DFT results

| Compound | Space group | System | measured | Functional | Remark | Result |
|---|---|---|---|---|---|---|
| ordered In0.75Ga0.25Sb(010) slab | Cm | 6.9 Å film | - | PBE | - | IP 4.61 eV |
| lithium strontium gallium telluride (Li3SrGaTe4) | P-43m | - | - | HSE06+D3(BJ) | - | theoretical widest DOS gap near the Fermi level EF 1.519 eV; theoretical energy separation between the highest filled and lowest empty states 1.519 eV |
| cubic AlN(110) slab | F-43m | 9.3 Å film | AlN (wurtzite, P63mc): electron affinity = 1.9 eV (298 K) | HSE06@PBE | - | electron affinity 2.65 eV |
| ordered Na0.5Li0.5Ba0.75Sr0.25H3 | P-4m2 | neutral Li vacancy, 40-atom cell | - | PBE | - | mean radial shift ⟨Δr⟩ of the defect's first neighbours (negative if inward) 0.076 Å; largest displacement of a host atom 0.388 Å |
| indium gallium nitride (InGa2N3) | P3m1 | neutral N vacancy (site 3 of 6), 36-atom cell, from the pure elements | - | PBE | doubtful: it includes the strain energy of another functional's geometry | formation energy E_f 0.97 eV |
| anatase HfO2(001) slab | - | 5.2 Å film | bulk HfO2 (phase not stated): smallest direct gap = 5.9 eV | HSE06@PBE | - | theoretical smallest valence-to-conduction band gap at the same k-point 5.525 eV |
| B2 FeAl(110) slab | - | 10.1 Å film | - | LDA | - | mean density of states in a window of roughly ±0.2 eV centred on EF 1.073 states/eV per atom; spin polarisation in the vicinity of the Fermi level -55.37 %; largest single-site spin moment (m_max) 1.665 μB |
| BC8 Si | - | neutral interstitial O, 32-atom cell | - | PBEsol | - | theoretical energy separation between the highest filled and lowest empty states 0.000 eV |